With r2SCAN+rVV10, we obtain for C₁₅H₁₂Cl₂O₂ (P1̄) an atomic volume of 10.2 Å3/atom.
Calculations on ZrAgIn (P6₃/mmc) with r2SCAN yield a width of the hyperbolic frequency range of 0.00 eV and an average interband ε₂ between 800 and 2500 nm of 21.
With r2SCAN, we obtain for TiFeAs (P4/nmm) a net magnetic moment μ of 0.00 μB per atom.
With r2SCAN, we obtain for Ca₂AgAu₄Ga₃ (P4̄m2) a Ca 3d partial density of states at the Fermi level per eV per Ca atom of 0.35, an Ag 4d partial density of states at the Fermi level per eV per Ag atom of 0.054, an Au 5d partial density of states at the Fermi level per eV per Au atom of 0.10, a Ga 4s partial density of states at the Fermi level per eV per Ga atom of 0.070 and a Ga 4p partial density of states at the Fermi level per eV per Ga atom of 0.62.
With r2SCAN, we obtain for Li₄PtTiO₆ (C2) a convex hull distance ΔE_hull of 15 meV atom⁻¹, an atomisation energy per atom of 4.98 eV/atom, a density ρ of 5.67 g/cm3 and a formation energy per atom including spin-orbit coupling of -2.175 eV/atom.
Calculations on NdRh4B4 (P42/nmc) with r2SCAN yield a modulus of rigidity of 102 GPa, a Young's modulus of elasticity of 267 GPa, a Poisson's ratio of 0.31, a density ρ of 9.29 g/cm3, a K of 237 GPa and a universal anisotropy index A^U of 0.43.
Calculations on Ba₃SrPt (C2/m) with r2SCAN+rVV10 yield a principal component of the electric field gradient at the strontium site of -3.78 ×10²¹ V/m², a Sr quadrupolar asymmetry parameter η_Q of 0.01, a Sr quadrupolar coupling constant C_Q (absolute value) of 27.9 MHz and a highest ν_NQR(Sr) of 4.65 MHz.
With r2SCAN, we obtain for Sr2PdPt3Sb4 (P-4m2) an average Bader volume per Sr atom of 19.3 Å3, an average Bader volume per Pd atom of 21.6 Å3, an average Bader volume per Pt atom of 26.2 Å3 and an average Bader volume per Sb atom of 23.8 Å3.
Calculations on AgRhSnS3 (Cmcm) with r2SCAN yield an absorptive part of the interband relative permittivity at 0.5 eV of 6.4, an absorptive part of the interband relative permittivity at 0.75 eV of 12, an absorptive part of the interband relative permittivity at 1 eV of 7.6, an absorptive part of the interband relative permittivity at 1.25 eV of 6.4, an absorptive part of the interband relative permittivity at 1.5 eV of 6.7 and an absorptive part of the interband relative permittivity at 2 eV of 12.
With r2SCAN+U, we obtain for Ni₃Pa₂O₈ (C2/m) a Néel temperature of 12 K, a magnetic ordering temperature in the mean-field approximation of 29 K and a Weiss temperature θ_W of 17 K.
With r2SCAN+U, we obtain for Y4NiCr3O12 (P-1) a calculated minimum direct energy gap of 0.23 eV.
With r2SCAN, we obtain for Na₃Ca₂AuO₆ (C2/m) a principal component of the electric field gradient at the calcium site of 3.00 ×10²¹ V/m², a Ca quadrupolar asymmetry parameter η_Q of 0.23, a Ca quadrupolar coupling constant C_Q (absolute value) of 2.96 MHz and a highest ν_NQR(Ca) of 0.631 MHz.
Calculations on BaCuScTe3 (Cmcm) with HSE06 yield a calculated minimum direct energy gap of 1.26 eV, a calculated band gap with SOC of 0.60 eV and a calculated spin-orbit-corrected direct band-gap energy of 1.01 eV.
With HSE06, we obtain for Ni₄PdAlAs (P4/mmm) a calculated energy band gap of 0.00 eV.
With r2SCAN+rVV10, we obtain for CsLiMgS₂ (I4̄m2) an electron effective mass for density of states calculations of 0.46 m0, an effective conduction band density of states (300 K) of 7.9e+18 per cm³, an energy offset of the second conduction band from the first of 0.65 eV, an effective mass of a hole (m*_h) of 2.1 m0, a hole DOS effective mass of 4.9 m0 and an effective density of states at the valence band edge at 300 K of 2.7e+20 per cm³.
Calculations on BaS2 (Immm) with r2SCAN+rVV10 yield a barium 5p occupation number per atom of 6.0, a barycentre of the filled part of the Ba 5p band referenced to the valence band edge E_v of -12.57 eV, a sulfur 3p occupation number per atom of 4.8 and a barycentre of the filled part of the S 3p band referenced to the valence band edge E_v of -2.70 eV.